DFT results

r2SCAN+U+rVV10 predicts that CuSb2F8 in C2/m has a nearest neighbours (Cu–F) of 1.83 Å and a nearest neighbours (Sb–F) of 2.00 Å. r2SCAN+U gives Mn6SbO12 in R-3 a nearest neighbours (Mn–O) of 1.89 Å and a nearest neighbours (Sb–O) of 1.96 Å. r2SCAN gives cubic Ta₄SiSe₈ in F4̄3m, cubic a nearest neighbours (Si–Se) of 2.39 Å and a nearest neighbours (Ta–Se) of 2.52 Å. r2SCAN gives Ca2Pd3Al9 in Cmcm a nearest neighbours (Pd–Al) of 2.58 Å and a nearest neighbours (Ca–Al) of 3.06 Å. r2SCAN gives tetragonal TiNb₂Sb in P4₂/mmc, tetragonal a nearest neighbours (Nb–Nb) of 2.58 Å, a nearest neighbours (Ti–Ti) of 2.63 Å and a nearest neighbours (Nb–Sb) of 2.93 Å. r2SCAN gives VNi4Rh2 in P1 a nearest neighbours (Ni–Ni) of 2.46 Å, a nearest neighbours (V–Rh) of 2.48 Å and a nearest neighbours (Ni–Rh) of 2.49 Å. r2SCAN gives monoclinic RbKSi₂O₅ in P2₁/c, monoclinic a nearest neighbours (Si–O) of 1.57 Å, a nearest neighbours (K–O) of 2.59 Å and a nearest neighbours (Rb–O) of 2.91 Å. r2SCAN+U predicts that monoclinic Fe₂Ge₃O₈ in C2/m, monoclinic has a nearest neighbours (Ge–O) of 1.86 Å and a nearest neighbours (Fe–O) of 1.98 Å.